Task: estimate the DFT-r2SCAN result for NaTeO2F (space group Pnma, orthorhombic).
Answer: E_form -1.7 eV/atom

Q: What does r2SCAN with spin-orbit coupling give for Lu2GeI2 (space group R-3m, rhombohedral)?
A: The E_inv (r2SCAN, negative for inverted bands) is 0.85 eV.

Q: What does DFT-r2SCAN give for the samarium zinc carbide Sm3ZnC (space group Pm-3m, cubic)?
A: The ρ is 7.01 g/cm³ and the total density of states (TDOS) at EF is 0.981 per eV per atom.

Task: estimate the a calculation of effective masses (r2SCAN on HSE06's structure, without spin-orbit coupling) result for Sr2NbO3N (space group Immm).
Answer: hole effective mass in the heaviest direction 19.12 m₀, splitting between the top two valence bands at the VBM 1.19 eV, smallest splitting between the lowest and next conduction bands near the conduction band minimum 1.07 eV, closest approach in energy of the top valence band to the next lower band around the VBM 1.12 eV, absolute CBM offset between spin channels 0.00 eV and energy separation between the VBM and the opposite-spin valence band edge 0.00 eV

Q: What does DFT-PBEsol give for the scandium lead telluride Sc2PbTe (space group P-6m2, hexagonal)?
A: The phonon-limited resistivity along the most conductive direction at 300 K is 47.52 μΩ cm, the resistivity anisotropy ρ_max/ρ_min is 1.42, the resistivity due to phonon scattering at 77 K, calculated with Ziman's formula is 8.72 μΩ cm, the temperature coefficient of the phonon-limited resistivity at 300 K is 0.36 % per K, the τ_Drude(300 K) is 13.9 fs and the plasma frequency (PBEsol) is 2.59 eV.

Q: What does DFT-r2SCAN give for the zirconium antimonide ZrSb (space group Cmcm, orthorhombic) (remark: the magnetic order is undecided)?
A: The magnetic moment is 0.1 μB per atom.

Task: estimate the Boltzmann equation in r2SCAN result for the potassium yttrium oxide KYO2 (space group R-3m, rhombohedral) (temperature: 300).
Answer: isotropic average of the lattice thermal conductivity at 300 K at the r2SCAN level 8.8 W/(m·K), smallest eigenvalue of the κL tensor at 300 K (r2SCAN-BTE) 4.64 W/(m·K), r2SCAN Boltzmann-transport lattice thermal conductivity anisotropy (highest/lowest direction) at 300 K 2.36, r2SCAN Boltzmann-equation mean phonon linewidth relative to frequency at 300 K 1.8 % and relative coherence contribution to the lattice thermal conductivity at 300 K (BTE, r2SCAN) 2 %

Q: What does DFT-HSE06 give for Sr2AuSb (space group Fm-3m)?
A: The εs is 30.